Calculated properties

compound; symmetry; system; method; remark; result
amorphous In-Ga-Zn-O (In:Ga:Zn = 1:1:4); -; "O atom (bonded to 2 In and 2 Zn; 3.00 Å from the defect) (the higher in shift of 2 such) at an O vacancy holding one H (charge +1; as H on metal; the missing O was bonded to 2 In and 2 Zn; nearest metals In at 1.9 Å, Zn at 2.0 Å, Zn at 2.2 Å, In at 3.0 Å and Ga at 3.0 Å)"; r2SCAN; "not checked against measurements; a learned potential made the glass; without the cell's charged background, about 0.2 eV higher per unit of positive charge; with the core hole its sign may differ"; "initial-state O 1s binding energy relative to the average for oxygen in the defect-free film 0.01 eV; initial-state chemical shift of the O 1s XPS binding energy from the same atom's defect-free value 0.23 eV"
Cl on O's site in amorphous In-Ga-Zn oxide (In:Ga:Zn = 3:1:1); -; at an O site originally bonded to In at 2.10 Å, In at 2.18 Å, In at 2.23 Å, In at 2.40 Å; r2SCAN; "a learned potential made the glass; not checked against measurements; one site in one model; includes a lasting rearrangement of the glass"; reaction energy for filling the oxygen vacancy with ½Cl2 (charge state +2 → +1, Fermi level at the CBM, negative if favorable) -2.48 eV
clean β-Si3N4(0001) slab; -; "surface N atom (bonded to 2 Si, and to Ta of the adsorbate; level with the adsorbate-free surface's top heavy atom) beside intact adsorbed Ta(NMe2)5, adsorbed at an areal density of 0.67/nm²"; r2SCAN on r2SCAN+rVV10 geometries; "the surface is metastable, as it has a lower form; at best metastable, as a reacted form is lower"; "Bader atomic charge q(N) in the electronic ground state -2.09 e; Bader atomic charge q(N) in the core-hole final state, hole charge counted -1.62 e"
monoclinic HfO2; P21/c; Ca on Hf's site next to a vacancy of O, on the O site with 3 Hf neighbours at a mean 2.08 Å, net spin 1 μB at charge -1 and 0 μB at charge -2, in a metastable form at charge -2; HSE06; "the host also self-traps holes; such values missed their lab check"; full width at half maximum of the emission band at 0 K for hole capture at charge -2 0.49 eV
zinc-blende Si0.5Ge0.5; -; complex formed by an oxygen interstitial and a missing germanium atom, an ordered alloy, charge 0, C2v symmetry, local vibrational mode: the 3rd highest of 5, mostly of atoms other than the defect's O; r2SCAN; -; "harmonic wavenumber 423 cm^-1; harmonic frequency calculated in the 64-atom host supercell with one k-point 426 cm^-1; ω_harm (¹⁶O→¹⁸O at defect O) 422 cm^-1"
WF6 adsorbed on bare Re(0001); -; coverage 0.95 per nm², intact; rev-vdW-DF2; "the same calculation in r2SCAN+rVV10 missed its lab check; partly dissociated, with a bond stretched by over 18%; at best metastable, as a reacted form is lower in r2SCAN+rVV10"; binding energy to the surface (negative if bound) -0.71 eV
IrSi (iridium monosilicide); Pnma; osmium diffusion by exchange with a vacancy, substitutional on the Ir site, paired with an Ir vacancy, b < a < c setting; optB86b-vdW on r2SCAN geometries; "the same calculation in r2SCAN missed its lab check; an upper bound"; extrinsic diffusion activation energy (fixed vacancy concentration) 2.75 eV
diamond cubic Si; Fd-3m; interstitial Be, charge +1, spin 1/2, about D3d symmetry, nucleus: Si with 1 Be at 2.30 Å and 4 Si at 2.35 to 2.43 Å, 2.3 Å from the atom with the most spin, mean of 6 alike; r2SCAN on HSE06 geometries; -; integrated spin magnetization in the atom's Voronoi volume 0.023 electrons